First-principles data

monoclinic Ga<sub>4</sub>Al<sub>3</sub>As<sub>7</sub> (No. 8), neutral As-site vacancy (site 7 of 7), 28-atom cell, μ<sub>i</sub> = μ<sub>i</sub>(pure element); PET-OMat-S (machine-learned potential); defect formation energy: 3.05 eV
InGa3As4 (Cm); WC (remark: doubtful: it includes the strain energy of another functional's geometry); formation energy from the elements: -0.25 eV/atom
rhombohedral SnHfO<sub>3</sub> (No. 148), nanosheet, 2-layer stack; HSE06@PBE; conduction band minimum below the vacuum level: 2.10 eV
rhombohedral Al<sub>2</sub>PAs (11-20) surface (No. 160), film thickness 7.9 Å; PET-OMat-S (machine-learned potential); surface energy per unit area: 0.76 J m-2